compound  functional  remark  thermochemical threshold energy at 0 K [eV]
gas-phase DEA pathway of Mn(NH2)(CO)3 with Mn(NH2)(CO)2⁻ as the ionic fragment and CO as the neutral fragment  CCSD(T)//ωB97X-D3(BJ)  not checked against measurements; some of this molecule's thresholds have a large triples correction; a ground state's spin is unsure  0.30